Simulation summary

| crystal | case | functional | remark | result |
|---|---|---|---|---|
| the gas-phase reaction MoOCl4 + HF → MoOFCl3 + HCl | - | transition-state theory on ωB97M-V//PBE0-D3(BJ) | not checked against measurements; the barrier from the reactants' complex may be much higher | log10 of the rate per molecule in s⁻¹ under 100 Pa of the co-reactant (200 °C) -0.1; log10 of the rate per molecule in s⁻¹ under 100 Pa of the co-reactant (300 °C) 0.5; log10 of the rate per molecule in s⁻¹ under 100 Pa of the co-reactant (400 °C) 0.8 |
| gas-phase reaction SiMe3(OMe) + H2O → SiMe3(OH) + MeOH | - | transition-state theory on CCSD(T)//PBE0-D3(BJ) | not checked against measurements; the barrier from the reactants' complex may be much higher | log10 of the rate per molecule in s⁻¹ under 100 Pa of the co-reactant (200 °C) -12.3; log10 of the rate per molecule in s⁻¹ under 100 Pa of the co-reactant (300 °C) -9.8; log10 of the rate per molecule in s⁻¹ under 100 Pa of the co-reactant (400 °C) -8.1 |
| the gas-phase reaction Al(dmap)3 + H2O → Al(OH)(dmap)2 + Hdmap | dmap: 1-dimethylamino-2-propoxo | transition-state theory on r2SCAN-D4//PBE0-D3(BJ) | not checked against measurements; the barrier from the reactants' complex may be much higher | log10 of the rate per molecule in s⁻¹ under 100 Pa of the co-reactant (200 °C) -0.4; log10 of the rate per molecule in s⁻¹ under 100 Pa of the co-reactant (300 °C) -0.1; log10 of the rate per molecule in s⁻¹ under 100 Pa of the co-reactant (400 °C) 0.2 |
| gas-phase reaction Ru(MeCp)(dmpd) + NH3 → Ru(MeCp)(NH2) + Hdmpd | dmpd: 2,4-dimethylpentadienyl | transition-state theory on ωB97M-V//PBE0-D3(BJ) | not checked against measurements; the saddle lies below the separated products; the barrier from the reactants' complex may be much higher | log10 of the rate per molecule in s⁻¹ under 100 Pa of the co-reactant (200 °C) -13.0; log10 of the rate per molecule in s⁻¹ under 100 Pa of the co-reactant (300 °C) -9.0; log10 of the rate per molecule in s⁻¹ under 100 Pa of the co-reactant (400 °C) -6.9 |
| gas-phase reaction TiCl4 + HF → TiFCl3 + HCl | - | transition-state theory on r2SCAN-D4//PBE0-D3(BJ) | not checked against measurements; the barrier from the reactants' complex may be much higher | log10 of the rate per molecule in s⁻¹ under 100 Pa of the co-reactant (200 °C) 1.4; log10 of the rate per molecule in s⁻¹ under 100 Pa of the co-reactant (300 °C) 1.7; log10 of the rate per molecule in s⁻¹ under 100 Pa of the co-reactant (400 °C) 2.0 |
| gas-phase reaction La(iPr-fmd)3 + H2O → La(OH)(iPr-fmd)2 + HiPr-fmd | iPr-fmd: N,N'-diisopropylformamidinato | transition-state theory on r2SCAN-D4//PBE0-D3(BJ) | not checked against measurements; the saddle lies below the separated products; the reactants first form a complex; the barrier from the reactants' complex may be much higher; at the collision or kT/h limit | log10 of the rate per molecule in s⁻¹ under 100 Pa of the co-reactant (300 °C) 6.9; log10 of the rate per molecule in s⁻¹ under 100 Pa of the co-reactant (400 °C) 6.9 |
| the gas-phase reaction MoCl4(PMe3)2 + H2 → MoHCl3(PMe3)2 + HCl | - | transition-state theory on ωB97M(2)//PBE0-D3(BJ) | not checked against measurements; oxidative addition wasn't searched | log10 of the rate per molecule in s⁻¹ under 100 Pa of the co-reactant (200 °C) -8.0; log10 of the rate per molecule in s⁻¹ under 100 Pa of the co-reactant (300 °C) -6.0; log10 of the rate per molecule in s⁻¹ under 100 Pa of the co-reactant (400 °C) -4.5 |
| gas-phase reaction CdMe2 + H2O → CdMe(OH) + CH4 | - | transition-state theory on CCSD(T)//PBE0-D3(BJ) | not checked against measurements; the barrier from the reactants' complex may be much higher | log10 of the rate per molecule in s⁻¹ under 100 Pa of the co-reactant (200 °C) -6.3; log10 of the rate per molecule in s⁻¹ under 100 Pa of the co-reactant (300 °C) -4.4; log10 of the rate per molecule in s⁻¹ under 100 Pa of the co-reactant (400 °C) -3.1 |
| the gas-phase reaction Ti(OiPr)4 + SiH4 → TiH(OiPr)3 + SiH3(OiPr) | - | transition-state theory on ωB97M(2)//PBE0-D3(BJ) | not checked against measurements; the saddle lies below the separated products; a lower saddle may have been missed | log10 of the rate per molecule in s⁻¹ under 100 Pa of the co-reactant (200 °C) -4.3; log10 of the rate per molecule in s⁻¹ under 100 Pa of the co-reactant (300 °C) -3.2; log10 of the rate per molecule in s⁻¹ under 100 Pa of the co-reactant (400 °C) -2.4 |
| the gas-phase reaction In(OEt)3 + H2O → In(OH)(OEt)2 + EtOH | - | transition-state theory on r2SCAN-D4//PBE0-D3(BJ) | not checked against measurements; the saddle lies below the separated products; the reactants first form a complex; the barrier from the reactants' complex may be much higher | log10 of the rate per molecule in s⁻¹ under 100 Pa of the co-reactant (400 °C) 6.7 |
| gas-phase reaction Ir(allyl)(C2H4)2 + NH3 → Ir(NH2)(C2H4)2 + propene | - | transition-state theory on ωB97M(2)//PBE0-D3(BJ) | not checked against measurements; the saddle lies below the separated products; the barrier from the reactants' complex may be much higher | log10 of the rate per molecule in s⁻¹ under 100 Pa of the co-reactant (200 °C) -11.4; log10 of the rate per molecule in s⁻¹ under 100 Pa of the co-reactant (300 °C) -9.2; log10 of the rate per molecule in s⁻¹ under 100 Pa of the co-reactant (400 °C) -7.5 |
| gas-phase reaction Ti(NEtMe)4 + H2 → TiH(NEtMe)3 + HNEtMe | - | transition-state theory on ωB97M(2)//PBE0-D3(BJ) | not checked against measurements | log10 of the rate per molecule in s⁻¹ under 100 Pa of the co-reactant (200 °C) -10.2; log10 of the rate per molecule in s⁻¹ under 100 Pa of the co-reactant (300 °C) -7.9; log10 of the rate per molecule in s⁻¹ under 100 Pa of the co-reactant (400 °C) -6.3 |
| the gas-phase reaction Mo(OMe)6 + H2O → Mo(OH)(OMe)5 + MeOH | - | transition-state theory on CCSD(T)//PBE0-D3(BJ) | not checked against measurements; the barrier from the reactants' complex may be much higher | log10 of the rate per molecule in s⁻¹ under 100 Pa of the co-reactant (200 °C) -5.5; log10 of the rate per molecule in s⁻¹ under 100 Pa of the co-reactant (300 °C) -4.3; log10 of the rate per molecule in s⁻¹ under 100 Pa of the co-reactant (400 °C) -3.4 |
| gas-phase reaction WO2I2 + H2 → WO2HI + HI | - | transition-state theory on PBE0-D3(BJ) | not checked against measurements | log10 of the rate per molecule in s⁻¹ under 100 Pa of the co-reactant (200 °C) -10.8; log10 of the rate per molecule in s⁻¹ under 100 Pa of the co-reactant (300 °C) -8.2; log10 of the rate per molecule in s⁻¹ under 100 Pa of the co-reactant (400 °C) -6.4 |
| gas-phase reaction NiCp2 + H2O → NiCp(OH) + CpH | - | transition-state theory on PBE0-D3(BJ) | not checked against measurements; the saddle lies below the separated products; the barrier from the reactants' complex may be much higher | log10 of the rate per molecule in s⁻¹ under 100 Pa of the co-reactant (200 °C) -7.1; log10 of the rate per molecule in s⁻¹ under 100 Pa of the co-reactant (300 °C) -5.3; log10 of the rate per molecule in s⁻¹ under 100 Pa of the co-reactant (400 °C) -4.0 |
| gas-phase reaction MoCl5 + H2O → MoCl4(OH) + HCl | - | transition-state theory on ωB97M-V//PBE0-D3(BJ) | not checked against measurements; the barrier from the reactants' complex may be much higher | log10 of the rate per molecule in s⁻¹ under 100 Pa of the co-reactant (200 °C) 0.4; log10 of the rate per molecule in s⁻¹ under 100 Pa of the co-reactant (300 °C) 0.8; log10 of the rate per molecule in s⁻¹ under 100 Pa of the co-reactant (400 °C) 1.1 |
| gas-phase reaction BiPh3 + NH3 → BiPh2(NH2) + C6H6 | - | transition-state theory on ωB97M-V//PBE0-D3(BJ) | not checked against measurements; the barrier from the reactants' complex may be much higher | log10 of the rate per molecule in s⁻¹ under 100 Pa of the co-reactant (200 °C) -15.6; log10 of the rate per molecule in s⁻¹ under 100 Pa of the co-reactant (300 °C) -12.4; log10 of the rate per molecule in s⁻¹ under 100 Pa of the co-reactant (400 °C) -10.1 |
| gas-phase reaction Zn(NMe2)2 + NH3 → Zn(NH2)(NMe2) + HNMe2 | - | transition-state theory on ωB97M(2)//PBE0-D3(BJ) | not checked against measurements; the barrier from the reactants' complex may be much higher | log10 of the rate per molecule in s⁻¹ under 100 Pa of the co-reactant (200 °C) 1.7; log10 of the rate per molecule in s⁻¹ under 100 Pa of the co-reactant (300 °C) 1.9; log10 of the rate per molecule in s⁻¹ under 100 Pa of the co-reactant (400 °C) 2.1 |
| gas-phase reaction Mo(OiPr)6 + H2O → Mo(OH)(OiPr)5 + iPrOH | - | transition-state theory on ωB97M(2)//PBE0-D3(BJ) | not checked against measurements; the barrier from the reactants' complex may be much higher | log10 of the rate per molecule in s⁻¹ under 100 Pa of the co-reactant (200 °C) -7.0; log10 of the rate per molecule in s⁻¹ under 100 Pa of the co-reactant (300 °C) -5.6; log10 of the rate per molecule in s⁻¹ under 100 Pa of the co-reactant (400 °C) -4.7 |
| gas-phase reaction SiMe(NMe2)3 + H2O → Si(NMe2)3(OH) + CH4 | - | transition-state theory on CCSD(T)//PBE0-D3(BJ) | not checked against measurements; the barrier from the reactants' complex may be much higher | log10 of the rate per molecule in s⁻¹ under 100 Pa of the co-reactant (200 °C) -21.5; log10 of the rate per molecule in s⁻¹ under 100 Pa of the co-reactant (300 °C) -17.5; log10 of the rate per molecule in s⁻¹ under 100 Pa of the co-reactant (400 °C) -14.6 |
| gas-phase reaction SiHMe(OEt)2 + H2O → SiH(OH)(OEt)2 + CH4 | - | transition-state theory on r2SCAN-D4//PBE0-D3(BJ) | not checked against measurements; the barrier from the reactants' complex may be much higher | log10 of the rate per molecule in s⁻¹ under 100 Pa of the co-reactant (200 °C) -15.2; log10 of the rate per molecule in s⁻¹ under 100 Pa of the co-reactant (300 °C) -12.3; log10 of the rate per molecule in s⁻¹ under 100 Pa of the co-reactant (400 °C) -10.3 |
| the gas-phase reaction Al(NMe2)3 + H2S → Al(NMe2)2(SH) + HNMe2 | - | transition-state theory on ωB97M(2)//PBE0-D3(BJ) | not checked against measurements; the reactants first form a complex; the barrier from the reactants' complex may be much higher | log10 of the rate per molecule in s⁻¹ under 100 Pa of the co-reactant (200 °C) 3.1; log10 of the rate per molecule in s⁻¹ under 100 Pa of the co-reactant (300 °C) 3.0; log10 of the rate per molecule in s⁻¹ under 100 Pa of the co-reactant (400 °C) 3.0 |
| gas-phase reaction Se(NEtMe)2 + H2O → Se(NEtMe)(OH) + HNEtMe | - | transition-state theory on CCSD(T)//PBE0-D3(BJ) | not checked against measurements; the barrier from the reactants' complex may be much higher | log10 of the rate per molecule in s⁻¹ under 100 Pa of the co-reactant (200 °C) -12.1; log10 of the rate per molecule in s⁻¹ under 100 Pa of the co-reactant (300 °C) -9.6; log10 of the rate per molecule in s⁻¹ under 100 Pa of the co-reactant (400 °C) -7.9 |
| the gas-phase reaction Zr(NMe2)4 + HF → ZrF(NMe2)3 + HNMe2 | - | transition-state theory on ωB97M-V//PBE0-D3(BJ) | not checked against measurements; the reactants first form a complex; the barrier from the reactants' complex may be much higher | log10 of the rate per molecule in s⁻¹ under 100 Pa of the co-reactant (300 °C) 6.7; log10 of the rate per molecule in s⁻¹ under 100 Pa of the co-reactant (400 °C) 6.1 |
| gas-phase reaction WOBr4 + H2 → W(O)HBr3 + HBr | - | transition-state theory on CCSD(T)//PBE0-D3(BJ) | not checked against measurements | log10 of the rate per molecule in s⁻¹ under 100 Pa of the co-reactant (200 °C) -8.1; log10 of the rate per molecule in s⁻¹ under 100 Pa of the co-reactant (300 °C) -6.0; log10 of the rate per molecule in s⁻¹ under 100 Pa of the co-reactant (400 °C) -4.5 |
| the gas-phase reaction Ta(OMe)5 + NH3 → Ta(NH2)(OMe)4 + MeOH | - | transition-state theory on r2SCAN-D4//PBE0-D3(BJ) | not checked against measurements; the saddle lies below the separated products; the barrier from the reactants' complex may be much higher | log10 of the rate per molecule in s⁻¹ under 100 Pa of the co-reactant (200 °C) 0.6; log10 of the rate per molecule in s⁻¹ under 100 Pa of the co-reactant (300 °C) 0.8; log10 of the rate per molecule in s⁻¹ under 100 Pa of the co-reactant (400 °C) 1.0 |
| gas-phase reaction Sr(C5Me5)2 + HF → Sr(C5Me5)F + C5Me5H | - | transition-state theory on r2SCAN-D4//PBE0-D3(BJ) | not checked against measurements; the saddle lies below the separated products; the reactants first form a complex; the barrier from the reactants' complex may be much higher; at the collision or kT/h limit | log10 of the rate per molecule in s⁻¹ under 100 Pa of the co-reactant (400 °C) 6.9 |
| gas-phase reaction WO2Cl2 + HF → WO2FCl + HCl | - | transition-state theory on ωB97M-V//PBE0-D3(BJ) | not checked against measurements; the barrier from the reactants' complex may be much higher | log10 of the rate per molecule in s⁻¹ under 100 Pa of the co-reactant (200 °C) -1.9; log10 of the rate per molecule in s⁻¹ under 100 Pa of the co-reactant (300 °C) -1.1; log10 of the rate per molecule in s⁻¹ under 100 Pa of the co-reactant (400 °C) -0.5 |
| gas-phase reaction ZnMe2 + H2O → ZnMe(OH) + CH4 | - | transition-state theory on CCSD(T)//PBE0-D3(BJ) | not checked against measurements; the barrier from the reactants' complex may be much higher | log10 of the rate per molecule in s⁻¹ under 100 Pa of the co-reactant (200 °C) -5.0; log10 of the rate per molecule in s⁻¹ under 100 Pa of the co-reactant (300 °C) -3.5; log10 of the rate per molecule in s⁻¹ under 100 Pa of the co-reactant (400 °C) -2.3 |
| gas-phase reaction MoF6 + H2O → MoF5(OH) + HF | - | transition-state theory on ωB97M-V//PBE0-D3(BJ) | not checked against measurements; the barrier from the reactants' complex may be much higher | log10 of the rate per molecule in s⁻¹ under 100 Pa of the co-reactant (200 °C) -4.4; log10 of the rate per molecule in s⁻¹ under 100 Pa of the co-reactant (300 °C) -3.1; log10 of the rate per molecule in s⁻¹ under 100 Pa of the co-reactant (400 °C) -2.2 |
| gas-phase reaction YCp3 + HF → YCp2F + CpH | - | transition-state theory on ωB97M-V//PBE0-D3(BJ) | not checked against measurements; the reactants first form a complex; the barrier from the reactants' complex may be much higher | log10 of the rate per molecule in s⁻¹ under 100 Pa of the co-reactant (200 °C) 6.2; log10 of the rate per molecule in s⁻¹ under 100 Pa of the co-reactant (300 °C) 5.7; log10 of the rate per molecule in s⁻¹ under 100 Pa of the co-reactant (400 °C) 5.3 |
| gas-phase reaction TiCp2Me2 + SiH4 → TiCp2HMe + SiH3Me | - | transition-state theory on PBE0-D3(BJ) | not checked against measurements | log10 of the rate per molecule in s⁻¹ under 100 Pa of the co-reactant (200 °C) -10.6; log10 of the rate per molecule in s⁻¹ under 100 Pa of the co-reactant (300 °C) -8.6; log10 of the rate per molecule in s⁻¹ under 100 Pa of the co-reactant (400 °C) -7.1 |